Calculated properties

At the SevenNet-l3i5 (machine-learned potential) level, BaAgPb [Cmcm] shows an average volume per atom of 34.8 Å³/atom.

According to AM05, the Cu₇In₆ (101̄1) surface [R3̄m] (13.3-Å-thick slab) has a work function φ of 3.94 eV.

At the HSE06 hybrid DFT level, a neutral native Si interstitial (Siᵢ) in GeSi₇ [Pmn2₁] (Si-rich case, periodic cell with 32 atoms) (remark: doubtful: it includes the strain energy of another functional's geometry) shows an energy of formation of 4.17 eV.

According to HSE06 hybrid DFT, PtSiSb [Pbca] has a calculated width of the largest electronic gap close to EF of 0.463 eV and a calculated gap between the highest occupied and lowest unoccupied levels of 0.463 eV.

According to PET-OMat-S (machine-learned potential), HfMoN₂ [Pnma] has a formation energy of -1.20 eV/atom.

According to DFT (PBEsol), Hf₃Pt₂NiAl₃ [P6̄2m] has an average volume per atom of 16.5 Å³/atom.

At the r2SCAN meta-GGA level, the (100) surface of VMoTaO6 [P-421m] (7.1 Å film) shows a magnetic moment of 0.22 μB/atom.

At the r2SCAN+rVV10 level, the Sr₃Ni₃Ga₄ (112̄0) surface [R3m] (20.5-Å-thick slab) shows a work function φ of 3.02 eV.

At the r2SCAN meta-GGA level, a neutral vacancy on the Pt sublattice (V_Pt) (next to 5 Ni and 7 Pt) in Pt₇Ni₅ [P2/m] (supercell of 24 atoms) shows a mean outward relaxation of the nearest neighbours around the defect of -0.048 Å and a largest host-atom relaxation distance of 0.144 Å.

At the SevenNet-0 (machine-learned potential) level, Br substituting for S (Br_S) (site 2 of 3) in AlPS₃Se [P1] (on 1 of 18 sublattice sites) shows an energy of substitution of -0.23 eV.

According to DFT-LDA, Pt substituting for Ni (Pt_Ni) in orthorhombic NiSe₂ (on 1 of 8 sublattice sites) has a density of states within about 0.4 eV of the Fermi energy of 0.637 states/eV per atom.

According to mBEEF, CaLa4Y [P4/mmm] has a density of states within about 0.2 eV of the Fermi energy of 1.351 states/eV per atom.